Compound  System  Method  Remark  Result
dried amorphous SiO2, with strained, exposed Si and 1.4 free OH per nm²  reaction O-H* + SiH3(NiPr2) → O-SiH3* + HNiPr2 (first ligand exchange), simulation cell of area 1.45 nm²  HSE06-D3(BJ)//r2SCAN+rVV10  one patch of a glass that a learned potential made  calculated gap of the thin slab with its surface states (before the step) 6.89 eV; highest occupied level of the slab (before the step, relative to vacuum) -8.95 eV; lowest unoccupied level of the slab (before the step, relative to vacuum) -2.05 eV; calculated gap of the thin slab with its surface states (at the transition state) 5.44 eV; calculated gap of the thin slab with its surface states (after the step, with any gaseous product gone) 6.86 eV; highest occupied level of the slab (after the step, with any gaseous product gone, relative to vacuum) -8.82 eV
β-Si₃N₄(0001) (NH₂: 6.0/nm², NH: 6.0/nm²)  reaction N-H* + Al(OiPr)3 → N-Al(OiPr)2* + iPrOH (first ligand exchange), simulation cell of area 1.50 nm²  HSE06-D3(BJ)//r2SCAN+rVV10  -  calculated gap of the thin slab with its surface states (before the step) 4.14 eV; highest occupied level of the slab (before the step, relative to vacuum) -4.87 eV; lowest unoccupied level of the slab (before the step, relative to vacuum) -0.73 eV; calculated gap of the thin slab with its surface states (at the transition state) 4.11 eV; calculated gap of the thin slab with its surface states (after the step, with any gaseous product gone) 4.01 eV; highest occupied level of the slab (after the step, with any gaseous product gone, relative to vacuum) -4.83 eV
(110) surface of germanium with every outermost atom terminated by a single hydrogen atom  etch step Cl2(g) → Cl (on a further Ge) + Cl (on the site's own Ge), with the surface's Ge-Ge and Ge-Ge parted, and Ge-H formed (the first reaction of Cl2 near the Ge-Ge chain bond of (*Ge)(*GeH)2GeH), in-plane cell area of 1.36 nm²  r2SCAN+rVV10  its k-points omit Γ, so the gap may be too wide  calculated gap of the thin slab with its surface states (before the step) 2.13 eV; calculated gap of the thin slab with its surface states (at the transition state) 1.14 eV; calculated gap of the thin slab with its surface states (with the products adsorbed) 1.26 eV
bare amorphous Al2O3  etch step CF4(g) → CF3 (on 1 Al and 1 O) + F (on 1 Al) (CF4 breaking its C-F bond), 1.11 nm² cell  HSE06-D3(BJ)//r2SCAN+rVV10  one patch of a glass that a learned potential made  calculated gap of the thin slab with its surface states (before the step) 5.36 eV; highest occupied level of the slab (before the step, relative to vacuum) -8.05 eV; lowest unoccupied level of the slab (before the step, relative to vacuum) -2.69 eV; calculated gap of the thin slab with its surface states (at the transition state) 3.23 eV; calculated gap of the thin slab with its surface states (with the products adsorbed) 5.51 eV
(110) surface of silicon with every outermost atom terminated by a single hydrogen atom  etch step (*Si)(*SiH)Si(OH)2 + HF(g) → (*SiH)SiF(OH)2 + *SiH (HF breaking the Si-Si back bond; once the site has reacted with 1 H2O), in-plane cell area of 1.25 nm²  HSE06-D3(BJ)//r2SCAN+rVV10  its k-points omit Γ, so the gap may be too wide  calculated gap of the thin slab with its surface states (before the step) 2.48 eV; highest occupied level of the slab (before the step, relative to vacuum) -5.43 eV; lowest unoccupied level of the slab (before the step, relative to vacuum) -2.95 eV; calculated gap of the thin slab with its surface states (at the transition state) 2.33 eV; calculated gap of the thin slab with its surface states (with the products adsorbed) 2.55 eV